Calculated properties

r2SCAN + spin-orbit coupling predicts that TiMn3Pt12 [P4/mmm, No. 123] has an orbital moments (spins along c, Ti) of 0.002 μB and an orbital moments (spins along a, Ti) of 0.004 μB.
r2SCAN + spin-orbit coupling gives B2 CoAl [Pm-3m] an orbital moments (spins along a, Co) of 0.020 μB and an orbital moments (spins along b, Co) of 0.027 μB.
r2SCAN + spin-orbit coupling predicts that Fe2SnI8 [C2/m, No. 12] has an orbital moments (spins along [0.15 0 1], Fe) of 0.131 μB.
r2SCAN + spin-orbit coupling gives MnHfSe3 [Ama2] an orbital moments (spins along c, Mn) of 0.015 μB and an orbital moments (spins along [130], Mn) of 0.017 μB.
r2SCAN + spin-orbit coupling predicts that MgMnCu4Al2 [P4/mmm, No. 123] has an orbital moments (spins along c, Mn) of 0.008 μB and an orbital moments (spins along a, Mn) of 0.008 μB.
r2SCAN + spin-orbit coupling gives AgMnCl3 [R-3] an orbital moments (spins along c, Mn) of 0.004 μB and an orbital moments (spins along a, Mn) of 0.004 μB.
r2SCAN + spin-orbit coupling predicts that TiCrGaC [P-6m2, No. 187] has an orbital moments (spins along c, Cr) of -0.010 μB.
r2SCAN + spin-orbit coupling gives Mg2CoCr3S8 [R-3m] an orbital moments (spins along c, Cr) of -0.016 μB and an orbital moments (spins along a, Cr) of -0.017 μB.
r2SCAN + spin-orbit coupling predicts that Rb2CaMnCl6 [Fm-3m, No. 225] has an orbital moments (spins along [1 1 −1], Mn) of 0.004 μB and an orbital moments (spins along [1 −1 0], Mn) of 0.004 μB.
r2SCAN + spin-orbit coupling gives FeRh2Pt9 [P4/mmm, No. 123] an orbital moments (spins along c, Fe) of 0.083 μB, an orbital moments (spins along c, Rh) of -0.013 μB, an orbital moments (spins along a, Fe) of 0.083 μB and an orbital moments (spins along a, Rh) of 0.015 μB.
r2SCAN + spin-orbit coupling predicts that MnFeCo6 [Amm2, No. 38] has an orbital moments (spins along a, Mn) of 0.016 μB, an orbital moments (spins along a, Fe) of 0.053 μB, an orbital moments (spins along b, Mn) of 0.015 μB and an orbital moments (spins along b, Fe) of 0.052 μB.
r2SCAN + spin-orbit coupling predicts that Ag2MnAsS4 [I-4, No. 82] has an orbital moments (spins along c, Mn) of 0.006 μB and an orbital moments (spins along a, Mn) of 0.005 μB.
r2SCAN + spin-orbit coupling predicts that NbFe2Pt8 [C2/m, No. 12] has an orbital moments (spins along b, Nb) of -0.029 μB, an orbital moments (spins along b, Fe) of 0.068 μB, an orbital moments (spins along [0.92 0 1], Nb) of 0.002 μB and an orbital moments (spins along [0.92 0 1], Fe) of 0.069 μB.
r2SCAN + spin-orbit coupling predicts that NiRuRhIr [R3m, No. 160] has an orbital moments (spins along c, Ru) of 0.006 μB, an orbital moments (spins along c, Rh) of 0.010 μB, an orbital moments (spins along c, Ir) of 0.002 μB and an orbital moments (spins along a, Ni) of 0.034 μB.
r2SCAN + spin-orbit coupling predicts that Hf2Mn [C2/m, No. 12] has an orbital moments (spins along [1 0 −3], Mn) of -0.031 μB.
r2SCAN + spin-orbit coupling predicts that Rb2TcI2Cl4 [I4/mmm, No. 139] has an orbital moments (spins along a, Tc) of 0.046 μB.
r2SCAN + spin-orbit coupling gives SrMnAuP [P4/nmm] an orbital moments (spins along c, Mn) of 0.009 μB and an orbital moments (spins along a, Mn) of 0.011 μB.
r2SCAN + spin-orbit coupling gives MnFe2 [Cmcm] an orbital moments (spins along a, Mn) of 0.004 μB and an orbital moments (spins along c, Mn) of 0.004 μB.
r2SCAN + spin-orbit coupling predicts that Zn2MnWN4 [I-42m] has an orbital moments (spins along c, Mn) of 0.002 μB and an orbital moments (spins along [110], Mn) of 0.000 μB.
r2SCAN + spin-orbit coupling gives Sr6MnO8 [Fm-3m, No. 225] an orbital moments (spins along c, Mn) of -0.017 μB and an orbital moments (spins along a, Mn) of -0.017 μB.
r2SCAN + spin-orbit coupling gives NiPt3 [R-3m] an orbital moments (spins along c, Ni) of 0.041 μB and an orbital moments (spins along a, Ni) of 0.004 μB.
r2SCAN + spin-orbit coupling predicts that ordered Zr0.2Ti0.8Mn [P4/mmm, No. 123] has an orbital moments (spins along c, Zr) of -0.028 μB and an orbital moments (spins along a, Zr) of -0.018 μB.
r2SCAN + spin-orbit coupling gives La2CrSi2 [C2/m, No. 12] an orbital moments (spins along [1 0 −0.30], Cr) of -0.026 μB.
r2SCAN + spin-orbit coupling gives YMn3Si2 [P6/mmm, No. 191] an orbital moments (spins along c, Y) of -0.001 μB, an orbital moments (spins along c, Mn) of 0.012 μB, an orbital moments (spins along [210], Y) of -0.003 μB and an orbital moments (spins along [210], Mn) of 0.013 μB.